gas-phase reaction CH3CH(CH3)NCHCHO → CH3CHNCHCHO + CH3; ωB97M-V//PBE0-D3(BJ); reaction enthalpy at 298 K 291.2 kJ/mol
gas-phase reaction As(NEt2)3 → As(NHEt)(NEt2)2 + C2H4; ωB97M(2)//PBE0-D3(BJ) (remark: not checked against measurements); reaction enthalpy at 298 K 75.6 kJ/mol
amorphous oxide with a metal composition of In:Ga:Zn = 1:3:2, Ga atom (bonded to 4 O; 2.37 Å from the defect) at interstitial H (charge -1; as a hydroxyl; nearest metals Ga at 2.4 Å, Ga at 2.4 Å, In at 2.6 Å, In at 2.6 Å and Ga at 3.0 Å); DFT (r2SCAN) (remark: such values missed their lab check; a learned potential made the glass; it may ionize in a larger cell; metals trap two of the electrons, and in HSE06 such forms are almost never as stable as charge +1); nuclear quadrupole coupling constant C_Q of ⁷¹Ga 17.9 MHz; η (EFG) 0.34
the aqueous cleavage of the Ge-H bond of GeH(GeH3)2-H (a cluster model of germanium) by HO2⁻ (keeping its O-O bond), 3 further explicit waters, etchant at 1 mol/L, direct path with no adduct; LC-ωPBE-D3(BJ)/SMD//B3LYP-D4 (remark: this method missed its lab check; ωB97M-V's barriers for Ge and SiGe are far above those from measured etch rates); Gibbs energy of activation at 25 °C taken as the largest increase from the reactants or any preceding minimum 136.8 kJ/mol; log10 of the pseudo-first-order Eyring rate constant per bond in s⁻¹ at 25 °C and 1 mol/L etchant -11.2
single gas-phase pair of neutral Ag and Pt atoms, lowest-lying state found, measured from the free-atom dissociation limit; scalar-relativistic PBE0 (remark: not checked against measurements; lacks spin-orbit coupling, which matters here); interatomic potential at 1.8 Å 6.182 eV; interatomic potential at 2 Å 0.937 eV; interatomic potential at 2.2 Å -1.155 eV; interatomic potential at 2.4 Å -1.889 eV
gas-phase reaction HfCl4 + Si(OSiH3)3 → HfCl3 + SiCl(OSiH3)3, second reactant: a molecular model of an E′ centre, which is a threefold Si with an unpaired electron; surface modeled: silica; ωB97M-V//ωB97X-D3(BJ) (remark: another of the model's groups binds in the highest saddle, which may lie too low); transmission coefficient κ (Eckart tunneling, highest TS, 100 °C) 1; transmission coefficient κ (Eckart tunneling, highest TS, 200 °C) 1; transmission coefficient κ (Eckart tunneling, highest TS, 300 °C) 1; transmission coefficient κ (Eckart tunneling, highest TS, 400 °C) 1
Al(CH3)2F(ads) → Al(CH3)2(ads) + F(ads) on Al-terminated Al3Ti(110); rev-vdW-DF2 (remark: this method puts whole depositions too far uphill); reaction energy with each species adsorbed separately 0.39 eV
one adsorbed Cu atom at a step along the close-packed direction of Cu(100) with an alternating Cu–Ta edge; transition-state theory on RPBE with PBEsol's prefactor (remark: the same calculation in r2SCAN+rVV10 missed its lab check on barriers; the added element's arrangement is assumed); k_hop,down per path (T = 25 °C) 48000 s⁻¹; k_hop,down per path (T = 100 °C) 1.9e+06 s⁻¹; k_hop,down per path (T = 250 °C) 1.2e+08 s⁻¹; k_hop,down per path (T = 400 °C) 1.2e+09 s⁻¹
CO2 adsorbed on Mo(110) precovered with 10.7 CO per nm², 1.12 nm² cell; optB88-vdW//rev-vdW-DF2 (remark: the same calculation in rev-vdW-DF2 missed its lab check on clean surfaces); Ead (negative = bound) -0.19 eV
amorphous MoO3 with 4.1 OH per nm² (a model of molybdenum's native oxide), reaction Ru(acac)2(CO)2 → Ru(acac)2(CO)* + CO (Ru(acac)2(CO)2 = bis(acetylacetonato)dicarbonylruthenium), 1.46 nm² cell; rev-vdW-DF2//r²SCAN+rVV10 (remark: not checked against measurements; one patch of a glass that a learned potential made); overall energy change of reaction from isolated reactants to isolated products 0.09 eV
Si-N cleavage reaction in the SiN_x wet etch by aqueous H3PO4 (model cluster Si(NH2)2(OH)-NHSiH3), extra explicit waters: 3, etchant: 1 M, mechanism: associative; DLPNO-CCSD(T)/CBS//B3LYP-D4 plus ωB97M-V/SMD solvation (remark: this method missed its lab check; the change with temperature is unreliable; probably overstates the barrier, as another protonated group would leave first; ωB97M-V's Si-N barriers are far below those from measured etch rates); log10 of the pseudo-first-order Eyring rate constant per bond in s⁻¹ at 80 °C and 1 mol/L etchant 3.6; log10 of the pseudo-first-order Eyring rate constant per bond in s⁻¹ at 160 °C and 1 mol/L etchant 5.1
rhombohedral YOF [R-3m], interstitial C, in the growth that favours it most, with chemical potentials relative to the elements of 0 eV for C; r²SCAN with HSE06 band edges (remark: a lower state may be missing; an unsure finite-size correction; not checked against measurements); formation energy (charge +4, Fermi level at VBM) -5.75 eV; formation energy (charge +3, Fermi level at VBM) -3.05 eV
wurtzite AlN containing 16.7 at.% indium relative to total cations, cell and ions relaxed to zero stress, single Al40In8N48 SQS cell; DFT-PBEsol (remark: not checked against measurements); lattice constant a 3.179 angstrom; lattice constant c 5.113 angstrom
zinc-blende SiGe, Pd atom occupying a Si lattice site, chemically ordered alloy, total spin moment of 1 μ_B in the -1 charge state and 0 μ_B in the -2 charge state; DD-r²SCAN (remark: the spin is unsure); configuration coordinate displacement ΔQ for the -1/-2 transition 3.24 amu^½ Å; peak atomic displacement for the -1/-2 charge-state pair 0.20 angstrom
alpha-Al2O3, P atom occupying an O lattice site, charge 0, spin 1/2, about C2 symmetry, nucleus: O with 4 Al at 1.85 to 1.95 Å, 2.95 Å from the atom with the most spin, mean of 2 alike; PBEsol on HSE06 geometries; a_iso(¹⁷O) -6.74 MHz; ¹⁷O anisotropic hfi parameter (A∥ − a)/2 -2.51 MHz; oxygen-17 quadrupole coupling constant (QCC) -2.33 MHz; N↑ − N↓ in the atom's Voronoi cell 0.017 electrons
single gas-phase pair of neutral Cd and Te atoms, lowest-lying state found, measured from the free-atom dissociation limit; scalar-relativistic ωB97M-V (remark: not checked against measurements); interatomic potential at 2.4 Å -0.480 eV; interatomic potential at 2.6 Å -0.583 eV